Crystal  Case  Functional  Remark  Lower end of the estimated range of log10 of the Cu(111) versus hydroxylated Si₃N₄ uptake-rate ratio at 150 °C  Lower end of the estimated range of log10 of the Cu(111) versus hydroxylated Si₃N₄ uptake-rate ratio at 250 °C  Lower end of the estimated range of log10 of the Cu(111) versus hydroxylated Si₃N₄ uptake-rate ratio at 350 °C  Upper-bound log₁₀ uptake-rate ratio, Cu(111)/hydroxylated Si₃N₄, at 150 °C  Upper-bound log₁₀ uptake-rate ratio, Cu(111)/hydroxylated Si₃N₄, at 250 °C  Upper-bound log₁₀ uptake-rate ratio, Cu(111)/hydroxylated Si₃N₄, at 350 °C
bare Cu(111) surface versus the β-Si₃N₄(0001) surface with 6.0 OH per nm² and 6.0 NH per nm²  initial uptake of HfCl4 after the inhibitor (dimethylamino)trimethylsilane (100 Pa; a full layer wherever it stays), precursor partial pressure 10 Pa  transition-state theory on rev-vdW-DF2//r2SCAN+rVV10 (no better than guessing on published processes)  this method missed its lab check on sticking probabilities; first steps on ideal surfaces, not a film's selectivity; the limits are for a further step that takes 1 s or no time; the slab has a lower form; this approach missed its lab check on selectivity; uptake on hydroxylated Si3N4 is rough  9.8  5.9  3.1  18.6  16.0  14.1